formula	system	method	result
CH3CHOH adsorbate on Ru(0001) with an existing adlayer of 1.9 C5H4Me per nm²	1.59 nm² cell	rev-vdW-DF2	shortest bond from adsorbate C to surface Ru 2.14 Å; shortest bond from adsorbate H to surface Ru 1.98 Å; shortest bond from adsorbate O to surface Ru 2.25 Å; longest C-H bond length within the adsorbate 1.16 Å; C-C bond length within the adsorbate 1.52 Å; C-O bond length within the adsorbate 1.49 Å
CH2C(C)O* on Al/Ru-terminated RuAl(110)	-	rev-vdW-DF2	shortest bond from adsorbate C to surface Ru 1.90 Å; shortest bond from adsorbate C to surface Al 2.25 Å; shortest bond from adsorbate O to surface Al 1.86 Å; longest C-C bond length within the adsorbate 1.45 Å; C-H bond length within the adsorbate 1.09 Å; C-O bond length within the adsorbate 1.35 Å